orthorhombic Ag2ZnSnTe2S2 [No. 42], conduction electrons
functional: HSE06 with spin–orbit coupling
Seebeck coefficient at 600 K (doping 1e+18 per cm³): -133 μV/K
Seebeck coefficient at 600 K (doping 1e+19 per cm³): -160 μV/K
Seebeck coefficient at 600 K (doping 1e+20 per cm³): -93 μV/K

Ag2CdI4 [I-42m]
functional: r2SCAN+rVV10
nearest neighbours (Cd–I): 2.81 Å
nearest neighbours (Ag–I): 2.82 Å

Au7P10I [P-31m]
functional: HSE06 with spin–orbit coupling
undoped conductivity over relaxation time (a, 600 K): 0.0029 ×10¹⁸ per Ω m s
undoped conductivity over relaxation time (a, 900 K): 0.069 ×10¹⁸ per Ω m s
undoped conductivity over relaxation time (c, 600 K): 0.0028 ×10¹⁸ per Ω m s
undoped conductivity over relaxation time (c, 900 K): 0.070 ×10¹⁸ per Ω m s

tetragonal ordered Mg0.4Cd0.6Se [No. 119]
functional: r2SCAN with spin–orbit coupling
undoped conductivity over relaxation time (900 K): 0.00011 ×10¹⁸ per Ω m s